Crystal & Symmetry & Case & Functional & r_min(P–S), charge state q = +3 [angstrom] & r_min(P–S), charge state q = +1 [angstrom] & r_min(P–S), charge state q = 0 [angstrom] & r_min(P–S), charge state q = -1 [angstrom] \\
\hline
ordered ZnSe0.25S0.75 & P-43m & P_{i}, an ordered alloy & DD-RSH-CAM & 2.11 & 2.13 & 2.02 & 2.09 \\